RhIn4(001) (P4/mmm, #123), 12.0 Å film / HSE (remark: doubtful: it includes the strain energy of another functional's geometry) / surface energy: 0.58 J/m²